{"compound": "amorphous InGaZnO4 with 6.9 OH/nm²", "system": "reaction O-H* + SiH3(NiPr2) → O-SiH3* + HNiPr2 (first ligand exchange), 1.16 nm² cell", "method": "RPBE//r2SCAN+rVV10", "remark": "r2SCAN+rVV10 missed its lab check on barriers; a higher saddle may lie on the way; one patch of a glass that a learned potential made", "activation energy from the adsorbed state [eV]": 0.33, "transition-state energy relative to the separated reactants [eV]": 0.90, "maximum uphill energy along the full pathway through desorption, from any state to any later one [eV]": 0.90}
{"compound": "amorphous SiO2 with 4.1 OH groups/nm²", "system": "C atom (in C2H6HfO2; bonded to 3 H and O; 0.9 Å above the adsorbate-free surface's top heavy atom) of the adsorbed product of the step O-H* + O-Hf(OMe)3* → (O)2Hf(OMe)2* + MeOH (earlier: Hf(OMe)4 monomer binds at O-H and loses OMe as MeOH), coverage 0.69 per nm²", "method": "r2SCAN on r2SCAN+rVV10 geometries", "remark": "one small patch, and a learned potential made the glass; the surface is metastable, as it has a lower form; the product may have lower forms", "Bader charge on C in the ground state [e]": 0.61, "QTAIM charge of C in the presence of the core hole, including the hole's charge [e]": -0.54, "Bader electrons gained by the adsorbate upon core-hole creation (overestimates the charge transfer)": 0.12}
{"compound": "initially bare Si(100), with buckled dimers (p(2×2)), after adsorbing 6.8 Br per nm²", "system": "reaction HBr(g) → Br(surface) + 1/2 H2(g), 1.18 nm² cell", "method": "RPBE//r2SCAN+rVV10", "remark": "r2SCAN+rVV10 missed its lab check on metals", "mean reaction energy between zero coverage and this coverage [eV]": -1.44}
{"compound": "clean (0001) surface of ruthenium", "system": "C atom (in C6H5CoO; bonded to O and Co, and to 3 Ru of the surface) of reacted CoCp(CO)2 (split into C6H5CoO (on Ru) and CO (on Ru)), coverage 0.99 per nm²", "method": "PBEsol ΔSCF on r2SCAN+rVV10 geometries", "remark": "its lab check passed, but had no case like this; other products may be lower", "binding energy of the C 1s photoemission line (zero at the Fermi level, calibrated using one measured line) [eV]": 285.42}
{"compound": "hydroxylated monoclinic HfO2(-111), with 2.3 terminal OH and 2.3 bridging OH per nm²", "system": "O atom (in C9H24HfN3O3; bonded to H and O; donating an H bond to O) of the adsorbed product of the step O-Hf(NEtMe)3* + O3 → O-Hf(NEtMe)2(NMeCHMe-OOOH)* (earlier: Hf(NEtMe)4 binds at O-H and loses NEtMe as HNEtMe), coverage 0.76 per nm²", "method": "HSE06 ΔSCF on r2SCAN+rVV10 geometries", "remark": "its lab check passed, but had no case like this; the product may have lower forms; less sure, as electrons probably drifted into a level that the hole pulls down", "O 1s BE (vs. E_vac of the adsorbate-free surface, one-point calibration to experiment) [eV]": 539.32, "O 1s core-level shift with respect to the substrate line [eV]": 4.13}
{"compound": "dissociation step *MoH(CO)2 → *MoH(CO) + *CO on the (110) facet of Mo", "method": "RPBE//rev-vdW-DF2", "remark": "this method puts whole depositions too far uphill", "reaction energy for separately adsorbed reactants and products [eV]": 0.24}